Calculated properties

[GGA-PBEsol] Zr2B2C (R-3m): intrinsic resistivity at 300 K = 7 uOhm cm
[r²SCAN] tetragonal Zr₂InH₂ (I4/mmm): intrinsic resistivity at 300 K = 49 uOhm cm
[GGA-PBEsol] orthorhombic NaGe (Cmcm): intrinsic resistivity at 300 K = 21 uOhm cm
[GGA-PBEsol] tetragonal SrCu₂GeAs (I4mm): intrinsic resistivity at 300 K = 17 uOhm cm
[r²SCAN] cubic Sc₄GeAs₃ (Pm3̄m): intrinsic resistivity at 300 K = 20 uOhm cm
[r²SCAN] monoclinic Rb₂Pd₂TlBi (Pm): intrinsic resistivity at 300 K = 78 uOhm cm
[r²SCAN] cubic KB₆ (Pm3̄m): intrinsic resistivity at 300 K = 8 uOhm cm
[r²SCAN] rhombohedral KSrPd₃Au (R3m): intrinsic resistivity at 300 K = 27 uOhm cm
[GGA-PBEsol] hexagonal SrPt₃AlSi (P6̄m2): intrinsic resistivity at 300 K = 18 uOhm cm
[GGA-PBEsol] D022 TaPt3 (I4/mmm): intrinsic resistivity at 300 K = 12 uOhm cm
[r²SCAN] tetragonal ScRhH (P4/mmm): intrinsic resistivity at 300 K = 7 uOhm cm
[r²SCAN] rhombohedral LiMg₂Ni₂Sb₂ (R3m): intrinsic resistivity at 300 K = 9 uOhm cm